DFT results

AuCrO2 [R-3m] by WC (remark: not the ground state) → largest on-site spin moment 2.695 μ_B
VAg2O2F [#2] by r²SCAN → largest on-site spin moment 1.790 μ_B
NbNi3Li2O8 [#186], biaxial ε_∥ = -3%, (0001) plane by PBE → largest on-site spin moment 0.713 μ_B, strain energy per atom 15.33 meV/atom, avg. in-plane stress (+ = tension) -8.346 GPa
Ni3Mn5Li4O16 [#8] by r²SCAN → largest on-site spin moment 3.090 μ_B
HfMnNaF7 [#63] by r²SCAN → largest on-site spin moment 4.640 μ_B
AlFeBi2O6 [#146], under biaxial strain of +1.5% in the (0001) plane, other dimensions fixed by PBE → largest on-site spin moment 3.951 μ_B, strain energy per atom 5.024 meV/atom, avg. in-plane stress (+ = tension) 4.622 GPa
MnZn4 [Im-3m] by LDA (VWN) (remark: not the ground state) → largest on-site spin moment 2.566 μ_B
Ta2FeMnO8 [#8] by r²SCAN → largest on-site spin moment 4.120 μ_B